DFT (r2SCAN) run on amorphous In-Ga-Zn-O (In:Ga:Zn = 1:3:6), Zn atom (bonded to 4 O at 1.91 to 2.12 Å), pristine structure from quench run 1 (remark: such values missed their lab check; a learned potential made the glass) finished: ⁶⁷Zn NMR quadrupolar coupling parameter C_Q = 21.8 MHz, asymmetry parameter η of the electric field gradient tensor = 0.73
DFT (r2SCAN) run on amorphous In-Ga-Zn-O (In:Ga:Zn = 1:3:2), Zn atom (bonded to 5 O at 1.93 to 2.38 Å), pristine structure from quench run 3 (remark: such values missed their lab check; a learned potential made the glass) finished: ⁶⁷Zn NMR quadrupolar coupling parameter C_Q = 16.9 MHz, asymmetry parameter η of the electric field gradient tensor = 0.17
DFT (r2SCAN) run on InGaZnO₄ (amorphous), Zn atom (bonded to 3 O and 1 H; to 5 O without the defect; 1.77 Å from the defect) at an O vacancy holding one H (charge -1; as H on metal; the missing O was bonded to 1 In, 1 Ga and 2 Zn; nearest metals Zn at 1.9 Å, Zn at 2.1 Å, In at 2.7 Å, Ga at 2.7 Å and Zn at 3.1 Å) (remark: such values missed their lab check; a learned potential made the glass; metals trap two of the electrons, and in HSE06 such forms are almost never as stable as charge +1) finished: ⁶⁷Zn NMR quadrupolar coupling parameter C_Q = -30.8 MHz, asymmetry parameter η of the electric field gradient tensor = 0.37
LAK on r2SCAN geometries run on amorphous In-Ga-Zn-O (In:Ga:Zn = 1:1:4), Zn atom (bonded to 4 O at 1.91 to 2.07 Å), pristine structure from quench run 4 (remark: such values missed their lab check; a learned potential made the glass) finished: ⁶⁷Zn NMR quadrupolar coupling parameter C_Q = 24.3 MHz